DFT results

With HISS, we obtain for O on C's site with added H near the interface of nitrided SiO2 on the polar faces of 4H-SiC (interface 1, nitrided SiO2 against the Si face ((0001)) of 4H-SiC, 0.9 Å into the 4H-SiC) (remark: one site in one model; the same calculation in HSE06 missed its lab check) a Fermi level above the 4H-SiC VBM at which charge states +3 and +1 have equal formation energy of 0.99 eV and a Fermi level above the 4H-SiC VBM at which charge states +1 and -1 have equal formation energy of 3.14 eV.
Calculations on an O atom (bonded to 2 In and 2 Zn at 1.95 to 2.44 Å) in amorphous indium zinc oxide with an atomic In:Zn ratio of 1:5 (defect-free, melt-quenched sample 6) with r2SCAN (remark: such values missed their lab check; a learned potential made the glass) yield a ¹⁷O quadrupolar coupling constant C_Q of -2.14 MHz and an EFG tensor asymmetry of 0.39.
With PBEsol, we obtain for sulfur interfacial diffusion at the coincidence-lattice interface of Ir(111) against O-terminated SiO2 α-quartz (0001) (13:4 heterointerface supercell, azimuthal angle 13.9°, misfit strain of -0.4% and -0.4% accommodated in SiO2) (remark: the same calculation in r2SCAN missed its lab check; an idealized interface) a ΔE_sub of S relative to the most stable S state there of 0.31 eV, a relative energy of the substitutional S–vacancy pair on Ir sites, referenced to the most stable S state there of 0.06 eV and an excess energy of interstitial or interstitialcy S over the most favorable S state there of 0.00 eV.
With HSE06 on r2SCAN geometries, we obtain for an O atom (bonded to 2 In and 3 Zn; 3.40 Å from the defect) at an O vacancy (charge 0; the missing O was bonded to 1 In and 3 Zn; nearest metals Zn at 1.6 Å, Zn at 1.8 Å, Zn at 1.8 Å, In at 2.6 Å and Zn at 3.1 Å) in amorphous In-Zn oxide (In:Zn = 1:3) (remark: such values missed their lab check; a learned potential made the glass) a ¹⁷O quadrupolar coupling constant C_Q of -1.82 MHz.
Calculations on the reaction AlH(CH3)2* → AlH(CH3)* + CH3* on Al/Ni-terminated NiAl(110) precovered with 2.4 (Cp) per nm² (1.64 nm² cell) with optB88-vdW//rev-vdW-DF2 (remark: the same calculation in rev-vdW-DF2 missed its lab check on clean surfaces' barriers; the search may have missed a lower arrangement of the layer; the clean surface's cell may differ in width) yield a TS energy shift, covered minus clean surface, gas-referenced of 0.23 eV.
Calculations on interstitial Ge in amorphous Si2N2O (EF = E_CBM − Eg/2) with DD-PBE0 on r2SCAN geometries (remark: not checked against measurements; a learned potential made the glass; no lower charge was tried; the guest binds to a flaw of the glass in some cells) yield a most stable charge state of 0.00 e.
With r2SCAN, we obtain for Nb_Hf in hafnium carbide (HfC) (space group No. 225) a QTAIM atomic charge q(Nb) of 1.93 e, a Nb magnetic moment of 0 Bohr magnetons, a relaxation volume ΔV_rel of -3.0 Å³ and a closest Nb-C contact of 2.28 Å.
With HSE06, we obtain for Bi_Zn in MgSe8Zn7 (space group No. 216) (alloy with ordered site occupancy, 4b crystallographic site with 4 adjacent selenium atoms, 2.47 Å away on average) an emission bandwidth at 300 K for hole capture by a center of charge 0 of 0.44 eV.
Calculations on Co_In in cubic indium oxide (charge -1, spin 3/2, on the In site with 6 O at a mean 2.19 Å, about C2 symmetry, nucleus: In with 6 O at 2.15 to 2.24 Å, 3.32 Å from the atom with the most spin, mean of 2 alike) with HSE06 (remark: the sign means little, as η is near 1) yield a quadrupolar coupling constant CQ of ¹¹⁵In of -94.7 MHz and an asymmetry parameter of the electric-field-gradient (EFG) tensor of 0.97.
Calculations on the reaction MoF6* → MoF5* + F* on Si-terminated Mo3Si(110) precovered with 3.0 N(CH3)2 per nm² (1.35 nm² cell) with optB88-vdW//rev-vdW-DF2 (remark: the same calculation in rev-vdW-DF2 missed its lab check on clean surfaces' barriers; the layer rearranges into a higher form than its reference, and a lower one may exist; any barrier to entering the layer is left out) yield an apparent activation barrier, referenced to the gas-phase reactant of -1.64 eV.
Calculations on Ta on Hf's site next to interstitial H in HfZrO4 (space group Pc) (polar orthorhombic phase, Hf and Zr in alternate (001) planes, charge -1, spin 1/2, about C1 symmetry, nucleus: Hf with 7 O at 2.09 to 2.33 Å and 1 H at 2.44 Å, 3.43 Å from the atom with the most spin) with HSE06 yield a spin density integrated over the atom's Voronoi cell of 0.024 electrons, a spin-up minus spin-down p occupation in the atom's PAW sphere of 0.001 electrons and a Nd↑ − Nd↓ in the atom's PAW sphere of 0.018 electrons.
Calculations on the loss of one H atom from adsorbed CH2CC to the Al/Ru-terminated RuAl(110) surface, leaving CHCC* and H* with optB88-vdW//rev-vdW-DF2 (remark: not checked against measurements) yield a reaction energy with each species adsorbed separately of -0.10 eV.